| crystal | symmetry | theory | remark | result |
|---|---|---|---|---|
| Li2TaO3 | Immm | r²SCAN | - | principal component of the electric field gradient at the lithium site -0.10 ×10²¹ V/m²; quadrupole asymmetry parameter for lithium 0.03; absolute value of the nuclear quadrupole coupling constant of lithium 0.101 MHz; max. NQR freq. (Li) 0.050 MHz; principal component of the electric field gradient at the tantalum site 5.02 ×10²¹ V/m²; quadrupole asymmetry parameter for tantalum 0.18 |
| CsLa2CuTeS3 | #63 | r²SCAN+rVV10 | - | absolute value of the nuclear quadrupole coupling constant of lanthanum 19.9 MHz; max. NQR freq. (La) 4.03 MHz; principal component of the electric field gradient at the copper site -1.16 ×10²¹ V/m²; quadrupole asymmetry parameter for copper 0.91; absolute value of the nuclear quadrupole coupling constant of copper 6.20 MHz; max. NQR freq. (Cu) 3.50 MHz |
| CaLa4Y15 | #123 | r²SCAN | - | nearest-neighbour Y–Y distance 3.62 Å; dNN(La–Y) 3.65 Å; dNN(Ca–Y) 3.66 Å |
| RhF4 | #65 | r²SCAN+rVV10 | - | number of 4d electrons per rhodium atom in filled states 6.7; rhodium 4d band centre (filled states only, valence band top at zero) -3.72 eV; number of 2p electrons per fluorine atom in filled states 5.4; fluorine 2p band centre (filled states only, valence band top at zero) -4.28 eV |
| Sc4CO2N | #139 | r²SCAN | - | real part of the dielectric function at 633 nm 4.1; ε″(633 nm) 4.5 |
| CaYbAsBr | #160 | r²SCAN+rVV10 | - | average interband dielectric loss factor ε″ over the 800–2500 nm band 4.2 |
| Ba4YPt3O12 | #12 | r²SCAN | - | average Bader charge of Ba 1.62 e; average Bader charge of Y 2.19 e; average Bader charge of Pt 1.58 e; average Bader charge of O -1.12 e |
| V6C2N | P-31m | r²SCAN | - | colour parameter L* 81; CIE 1976 a* coordinate -1; CIE 1976 b* coordinate 3; chroma (C*ab) 4 |
| Y2MgIrO6 | #146 | r²SCAN shifted to the HSE06 gap | - | calculated offset of the absorption onset above the band gap 0.02 eV; direct-transition absorption onset at α = 10 × 10⁴ cm⁻¹ 1.71 eV; α at 589 nm (direct transitions only) 18 per μm; ideal solar conversion efficiency of a 0.5 micron thick PV cell without phonon-assisted absorption 25.0 % |
| Nb2RuPdSn2 | #122 | r²SCAN + SOC | - | valence-band spin splitting Δv 26 meV; magnitude of the conduction-band spin splitting 15 meV |
| ZnCoF4 | #14 | r²SCAN+U shifted to the HSE06 gap | - | index of refraction for b-polarized light (589 nm) 1.54; refractive index for 589 nm light polarised at an angle of 32° to the a-axis 1.54; n(589 nm) at 54° from c 1.56 |
| Ca3Ag | Cmcm | r²SCAN | - | single-crystal elastic constant C44 4.0 GPa; single-crystal elastic constant C55 15.9 GPa; single-crystal elastic constant C66 14.7 GPa |
| RbMnFeCl5 | #15 | r²SCAN+U+rVV10 | - | magnetic moment 0.00 μB per atom |
| Pb2O3 | R-3 | r²SCAN | - | ab-plane effective electron mass 2.2 m_e; electron effective mass along c 0.59 m_e |
| Ca3As4 | Fdd2 | r²SCAN+rVV10 | - | B/G 1.61; longitudinal wave velocity 4.68 km/s; shear sound velocity 2.73 km/s; average speed of sound 3.03 km/s; Debye temperature TD 310 K; minimum phonon thermal conductivity 0.67 W/(m K) |
| Zr6AlSn | #123 | r²SCAN | - | R at λ = 450 nm 56 %; R at λ = 550 nm 54 %; R at λ = 633 nm 54 %; R at λ = 650 nm 55 % |
| Li4InRh3O8 | #166 | r²SCAN | - | hull distance 15 meV per atom; cohesion energy 4.53 eV/atom; mass density 6.17 g/cm³ |
| HfPdPtZn | #119 | r²SCAN | - | ⟨V_Bader⟩(Hf) 12.4 Å^3; ⟨V_Bader⟩(Pd) 17.4 Å^3; ⟨V_Bader⟩(Pt) 21.1 Å^3; ⟨V_Bader⟩(Zn) 12.4 Å^3 |
| SrZrRuO6 | #163 | r²SCAN | - | magnetic Curie temperature 202 K; MFA critical temperature Tc 260 K; Curie-Weiss temperature θCW 260 K; magnon energy bandwidth 92 meV |
| C15H15F2N3O4S | #2 | r²SCAN+rVV10 | - | number of 2p electrons per nitrogen atom in filled states 3.1; nitrogen 2p band centre (filled states only, valence band top at zero) -6.47 eV; number of 3p electrons per sulfur atom in filled states 2.7; sulfur 3p band centre (filled states only, valence band top at zero) -4.66 eV; number of 2p electrons per fluorine atom in filled states 5.3; fluorine 2p band centre (filled states only, valence band top at zero) -6.09 eV |
| Tl2Cu2GeTe4 | #42 | HSE06 | - | calculated Eg^dir 0.70 eV; bandgap calculated with spin–orbit coupling (SOC) 0.54 eV; calculated smallest direct gap including spin–orbit coupling (SOC) 0.57 eV |
| YSc5Al3 | P63/mcm | r²SCAN | - | calculated E_gap 0.00 eV |
| Cs2Y2SeS3 | #156 | r²SCAN+rVV10 | - | number of 5p electrons per cesium atom in filled states 5.9; cesium 5p band centre (filled states only, valence band top at zero) -8.23 eV; number of 4d electrons per yttrium atom in filled states 1.7; number of 4p electrons per selenium atom in filled states 4.9; selenium 4p band centre (filled states only, valence band top at zero) -1.29 eV; number of 3p electrons per sulfur atom in filled states 5.0 |
| Tl2TmYSe4 | #10 | r²SCAN+rVV10 shifted to the HSE06 gap | 4f levels left out | calculated offset of the absorption onset above the band gap 1.38 eV; direct-transition absorption onset at α = 10 × 10⁴ cm⁻¹ 3.46 eV; α at 589 nm (direct transitions only) 0.0082 per μm; ideal solar conversion efficiency of a 0.5 micron thick PV cell without phonon-assisted absorption 2.8 % |
| Mg8Ir2Ag | #12 | r²SCAN | - | number of 5d electrons per iridium atom in filled states 8.8; centroid of the occupied Ir 5d PDOS (EF = 0) -2.23 eV; number of 4d electrons per silver atom in filled states 9.9; centroid of the occupied Ag 4d PDOS (EF = 0) -5.24 eV |
| K2USbO6 | Fm-3m | HSE06 | - | maximum absolute site-projected moment within U spheres 0.88 μB |
| MgPdTe | #216 | r²SCAN | - | number of 4d electrons per palladium atom in filled states 9.5; centroid of the occupied Pd 4d PDOS (EF = 0) -3.87 eV; number of 5s electrons per tellurium atom in filled states 1.8; centroid of the occupied Te 5s PDOS (EF = 0) -12.90 eV; number of 5p electrons per tellurium atom in filled states 4.8; centroid of the occupied Te 5p PDOS (EF = 0) -4.56 eV |
| ZrCu4In | F-43m | r²SCAN | - | atomic volume 14.6 Å³ per atom |
| Sr4ZrTi3O12 | #47 | r²SCAN shifted to the HSE06 gap | - | refractive index n (λ → ∞) 2.15; high-frequency dielectric constant 4.64; real refractive index (589 nm) 2.23; long-wavelength Δn 0.005; optical anisotropy Δn (589 nm) 0.003; Abbe's number 21 |
| In7Ga2Sn2 | C2/m | r²SCAN | elastically unstable | single-crystal elastic constant C44 -3.2 GPa; single-crystal elastic constant C55 6.7 GPa; single-crystal elastic constant C66 1.9 GPa; single-crystal elastic constant C15 2.4 GPa; single-crystal elastic constant C25 9.1 GPa; single-crystal elastic constant C35 -1.8 GPa |
| Li3Pt2In3 | #160 | r²SCAN | - | ρλ figure of merit along the worst transport axis 14.7 ×10⁻¹⁶ Ω m² |
| Ca2ScRh5Ge2 | #127 | r²SCAN | - | average Bader charge of Ca 1.36 e; average Bader charge of Sc 1.58 e; average Bader charge of Rh -0.93 e; average Bader charge of Ge 0.18 e |